Crystal  Space group  Case  Method  Remark  Result
AuTe2Cl  Cm  (010) surface, 4.0 Å film  DFT-HSE06  -  ionization energy 6.15 eV
MnAu5Al  P4/mmm  neutral Mn-on-Al antisite defect, 28-atom cell, from the pure elements  SevenNet-0 (machine-learned potential)  -  formation energy E_f 1.21 eV
Mg2YPd  Cmcm  Au substituting for Pd, 1 in 6  AM05  doubtful: it includes the strain energy of another functional's geometry  substitution energy E_sub -0.02 eV
AuAg  Pmma  (001) surface, 5.0 Å film  DFT (LDA)  -  theoretical VBM–CBM gap 0.00 eV